DFT results

| crystal | case | method | remark | square root of the second central moment of the full EPR spectrum due to In, Ga and H hyperfine interactions [mT] | standard deviation of the full EPR spectrum due to In, Ga and H hyperfine splittings excluding the largest-contributing nucleus [mT] | participation ratio (PR) of the spin density as a fraction of a roughly 170-atom cell |
|---|---|---|---|---|---|---|
| amorphous gallium-zinc oxide (5:1 Ga:Zn) | O vacancy (charge +1; the missing O was bonded to 3 Ga; nearest metals Ga at 1.8 Å, Ga at 2.1 Å, Ga at 2.6 Å, Ga at 3.1 Å and Ga at 3.1 Å) | LAK on r2SCAN geometries | not checked against measurements; a learned potential made the glass; this form is never the stable one in HSE06 | 176.5 | 3.7 | 0.020 |
| amorphous InGaZnO4 (cooled at 270 K/ps) | O vacancy (charge +1; the missing O was bonded to 1 In, 1 Ga and 2 Zn; nearest metals Ga at 1.7 Å, In at 2.4 Å, Zn at 2.4 Å, Zn at 2.9 Å and Zn at 3.4 Å) | r2SCAN | not checked against measurements; a learned potential made the glass; the structure isn't a minimum in HSE06; this form is never the stable one in HSE06 | 67.5 | 33.9 | 0.048 |